Calculated properties

DFT-PBE gives barium ruthenium tantalum oxide (Ba2RuTaO6) [P4/mmm] a density of states within about 0.2 eV of the Fermi energy of 0.283 states/eV per atom, a spin polarisation in the vicinity of the Fermi level of -28.27 % and a highest spin moment of any atom of 0.757 μB.
DFT-PBEsol predicts that NdInOS [P4/nmm] (on the lattice of NdNaOS) has a density of states within about 0.2 eV of the Fermi energy of 1.612 states/eV per atom, a spin polarisation in the vicinity of the Fermi level of 88.07 % and a highest spin moment of any atom of 2.754 μB.
DFT-r2SCAN gives a sheet of NbSe2 (-0.75% biaxial strain in its plane) a density of states within about 0.2 eV of the Fermi energy of 0.876 states/eV per atom, an E(ε) − E(0) of 2.055 meV/atom and an average in-plane stress (tensile positive) of -1.025 N/m.
optB88-vdW predicts that intermetallic Mg5LaY4 [P4/mmm] (uniaxially strained by -1.5% along [100]) has a density of states within about 0.2 eV of the Fermi energy of 1.213 states/eV per atom, an E(ε) − E(0) of 0.343 meV/atom and an axial stress under uniaxial loading (tensile positive) of -0.309 GPa.
DFT (LDA) predicts that BaGd [Pm-3m] (remark: doubtful) has a density of states within about 0.2 eV of the Fermi energy of 3.346 states/eV per atom and a spin polarisation in the vicinity of the Fermi level of -46.28 %.
r2SCAN+rVV10 gives copper thallium selenide (Cu2TlSe2) [I4/mmm] ((100) biaxial strain, ε = +1.2%) a density of states within about 0.2 eV of the Fermi energy of 0.444 states/eV per atom.
DFT-PBEsol gives barium titanium hafnium oxide (BaTi2HfO6) [P4/mmm] a density of states within about 0.2 eV of the Fermi energy of 0.453 states/eV per atom.
DFT-r2SCAN gives HfVNb2N4 [P2/m] a density of states within about 0.2 eV of the Fermi energy of 0.570 states/eV per atom.
DFT-PBEsol predicts that intermetallic RuNiAl4 [R-3m] (keeping the RuNiSi4 lattice) has a density of states within about 0.2 eV of the Fermi energy of 0.496 states/eV per atom.
DFT-PBEsol predicts that platinum palladium nickel silicide (Pt2PdNiSi4) [Pm] (ε_biax = +2% in the (001) plane, all other strains zero) has a density of states within about 0.2 eV of the Fermi energy of 0.263 states/eV per atom, an E(ε) − E(0) of 13.82 meV/atom and an average in-plane normal stress (+ tensile, − compressive) of 7.548 GPa.
DFT (LDA) predicts that mercury sulfide (HgS) [Cmcm] has a density of states within about 0.2 eV of the Fermi energy of 0.364 states/eV per atom and a Fermi-surface average of vF of 6.813 10⁵ m/s.
DFT-PBE predicts that K2NF [P-6m2] (P = 5 GPa) has a density of states within about 0.2 eV of the Fermi energy of 0.865 states/eV per atom.